First-principles data

L10 NiFe in P4/mmm, Pt substituting for Ni, under +0.75% of biaxial strain in the (001) plane, 6.25% Pt / GGA-PBEsol / lattice constant a: 2.502 Å / lattice constant c: 3.522 Å / mean distance from the doped site to its 12 nearest neighbours: 2.546 Å / change in volume per atom: 1.114 %
tetragonal ordered W₀.₅Mo₀.₅O₃ in P4/n, N-on-O substitution (next to 1 Mo), 8.33% N / GGA-PBEsol / lattice constant a: 5.325 Å / lattice constant c: 7.937 Å / mean distance from the doped site to its nearest neighbour: 1.749 Å / change in volume per atom: 4.411 %
δ-GaSe in P6₃mc / PBE+D3(BJ) / lattice constant a: 3.779 Å / lattice constant c: 31.82 Å / density: 5.019 g/cm³ / mean distance to the nearest neighbour: 2.467 Å / mean spacing of the layers: 7.955 Å [observed: a = 3.755, c = 31.99 Å (δ, single crystal, X-ray diffraction); GaSe (phase not stated): density 5.03 g/cm³ (298 K)]
rhombohedral Li₂NbAsO₆ in R3, P-on-As substitution, 1 in 4 / GGA-PBE / lattice constant a: 5.062 Å / lattice constant c: 14.18 Å / mean distance from the doped site to its 6 nearest neighbours: 1.747 Å / change in volume per atom: -1.806 %
Si2CGe in P-4m2 / GGA-PBEsol / lattice constant a: 3.484 Å / lattice constant c: 9.949 Å / density: 3.872 g/cm³ / mean distance to the nearest neighbour: 2.108 Å / shortest distance between two atoms: 1.984 Å
orthorhombic YNbB₄ in Pmmm, Hf-on-Nb substitution, 1 in 4 / GGA-PBEsol / lattice constant a: 3.159 Å / lattice constant b: 3.543 Å / lattice constant c: 5.532 Å / mean distance from the doped site to its 12 nearest neighbours: 2.532 Å / change in volume per atom: 1.192 %
monoclinic Pb₃As₂O₈ in C2 / GGA-PBEsol / lattice constant a: 9.389 Å / lattice constant b: 6.268 Å / lattice constant c: 7.468 Å / density: 7.565 g/cm³ / mean distance to the nearest neighbour: 1.878 Å / β of the conventional cell: 116.1 ° [observed: Pb3As2O8 (phase not stated): density 7.8 g/cm³ (given as specific gravity)]
orthorhombic BeZn₂S₂Se in Imm2 / r²SCAN / lattice constant a: 3.754 Å / lattice constant b: 11.18 Å / lattice constant c: 5.341 Å / density: 4.189 g/cm³ / mean distance to the nearest neighbour: 2.207 Å / shortest distance between two atoms: 2.106 Å
ZrSnSe4 in P2/m, Nb substituting for Sn, 1 in 4 / PBE+D3(BJ) / lattice constant a: 5.954 Å / lattice constant b: 3.793 Å / lattice constant c: 6.561 Å / mean distance from the doped site to its 6 nearest neighbours: 2.603 Å / change in volume per atom: -1.825 %
BeTe in F-43m / LDA / lattice constant a: 5.571 Å / density: 5.249 g/cm³ / mean distance to the nearest neighbour: 2.412 Å / mean distance from Te to its 4 nearest neighbours: 2.412 Å [observed: a = 5.626 Å (sphalerite, 298 K), density 5.09 g/cm³ (zincblende, calculated (X-ray) density)]
tetragonal CuAsN₂ in I4̄2d / LDA / lattice constant a: 4.513 Å / lattice constant c: 8.497 Å / density: 6.390 g/cm³ / mean distance to the nearest neighbour: 1.874 Å / shortest distance between two atoms: 1.827 Å
PbSiSe3 in R3m / rev-vdW-DF2 / lattice constant a: 3.663 Å
tetragonal Y₂BiO₂ in I4/mmm, F-on-O substitution, under -0.75% of biaxial strain in the (001) plane (on the ordered crystal's own axes), 1 in 10 / GGA-PBEsol / lattice constant a: 3.808 Å / lattice constant c: 13.20 Å / mean distance from the doped site to its 4 nearest neighbours: 2.324 Å / change in volume per atom: -1.602 %
monoclinic AlCu in P2₁/m / GGA-PBEsol / lattice constant a: 6.211 Å / lattice constant b: 2.708 Å / lattice constant c: 6.773 Å / density: 5.538 g/cm³ / mean distance to the nearest neighbour: 2.510 Å / β of the conventional cell: 107.6 ° [observed: AlCu (η, C2/m): density 5.31 g/cm³]
rhombohedral ordered BiGa₀.₅Al₀.₅O₃ in R3, Ti-on-Bi substitution (site 1 of 2), 1 in 8 / LDA / lattice constant a: 5.351 Å / lattice constant c: 13.27 Å / mean distance from the doped site to its 6 nearest neighbours: 2.112 Å / change in volume per atom: -1.581 %
trigonal ordered Sn₀.₂₅Ge₀.₇₅ in P3m1, Sb-on-Ge substitution (next to 4 Ge), 1 in 27 / r²SCAN / lattice constant a: 4.189 Å / lattice constant c: 6.906 Å / mean distance from the doped site to its 4 nearest neighbours: 2.698 Å / change in volume per atom: 1.641 %
orthorhombic In₄NSb₃ in Amm2, Si-on-Sb substitution (site 2 of 2), 16.7% Si / LDA / lattice constant a: 4.057 Å / lattice constant b: 8.549 Å / lattice constant c: 12.43 Å / mean distance from the doped site to its 4 nearest neighbours: 2.560 Å / change in volume per atom: -3.691 %
SrCu3Sn4O12 in Im-3, Ag substituting for Cu, 1 in 6 / GGA-PBE / lattice constant a: 7.838 Å / change in volume per atom: 1.385 %
SnSSe in P3m1, N substituting for S (site 1 of 2), 1 in 8 / PBE+D3(BJ) / lattice constant a: 3.727 Å / lattice constant c: 11.69 Å / mean distance from the doped site to its 3 nearest neighbours: 2.218 Å / change in volume per atom: -2.694 %
monoclinic In₄AlGaN₆ in Cm / GGA-PBE / lattice constant a: 12.71 Å / lattice constant b: 3.424 Å / lattice constant c: 8.147 Å
tetragonal PtPdSi in I4̄m2 / GGA-PBEsol / lattice constant a: 4.022 Å / lattice constant c: 5.625 Å
tetragonal Ba₃TaTi₂O₉ in P4/mmm / GGA-PBE / lattice constant a: 4.061 Å / lattice constant c: 12.27 Å
demicheleite-(Br) (BiSBr), Cd-on-Bi substitution, 1 in 8 / r²SCAN+D3(BJ) / lattice constant a: 8.352 Å / lattice constant b: 4.056 Å / lattice constant c: 9.650 Å / mean distance from the doped site to its 5 nearest neighbours: 2.770 Å / change in volume per atom: -0.895 %
hexagonal ordered W₀.₇₅Mo₀.₂₅S₂ in P6̄m2, Sb-on-S substitution (site 2 of 4), 1 in 24 / r²SCAN+D3(BJ) / lattice constant a: 3.175 Å / lattice constant c: 25.12 Å / mean distance from the doped site to its 3 nearest neighbours: 2.770 Å / change in volume per atom: 1.819 %
monoclinic Ba₂SnS₄ in P2₁/c / GGA-PBE / lattice constant a: 8.575 Å / lattice constant b: 8.790 Å / lattice constant c: 12.12 Å / β of the conventional cell: 112.7 °
InGaPSb in P3m1, Si substituting for P, under +2% of biaxial strain in the (0001) plane (on the ordered crystal's own axes), 1 in 9 / GGA-PBE / lattice constant a: 4.359 Å / lattice constant c: 7.144 Å / mean distance from the doped site to its 4 nearest neighbours: 2.571 Å / change in volume per atom: 0.562 %
zinc blende Si₀.₅Ge₀.₅ in F4̄3m, Sb-on-Si substitution, 1 in 27 / GGA-PBEsol / lattice constant a: 5.557 Å / mean distance from the doped site to its 4 nearest neighbours: 2.611 Å / change in volume per atom: 0.949 %
hexagonal ordered W₀.₅Mo₀.₅S₂ in P6̄m2, vanadium-on-Mo substitution, 25% V / PBE+D3(BJ) / lattice constant a: 3.157 Å / lattice constant c: 11.93 Å / mean distance from the doped site to its 6 nearest neighbours: 2.344 Å / change in volume per atom: -1.123 %
CsCl-type SiRu in Pm-3m, V substituting for Si, 1 in 16 / GGA-PBE / lattice constant a: 2.941 Å / mean distance from the doped site to its 8 nearest neighbours: 2.571 Å / change in volume per atom: 0.407 %
rhombohedral ordered CdSe₀.₅Te₀.₅ in R3m, Br-on-Se substitution, 1 in 7 / r²SCAN / lattice constant a: 4.542 Å / lattice constant c: 22.00 Å / mean distance from the doped site to its 4 nearest neighbours: 2.965 Å / change in volume per atom: 2.347 %
tetragonal VMnP in P4/nmm / GGA-PBE / lattice constant a: 3.462 Å / lattice constant c: 6.062 Å / density: 6.255 g/cm³ / mean distance to the nearest neighbour: 2.364 Å / shortest distance between two atoms: 2.345 Å
tetragonal Sn₂CuO₃ in P4/nmm / rev-vdW-DF2 / lattice constant a: 3.837 Å / lattice constant c: 13.71 Å / density: 5.741 g/cm³ / mean distance to the nearest neighbour: 2.151 Å / mean spacing of the layers: 13.71 Å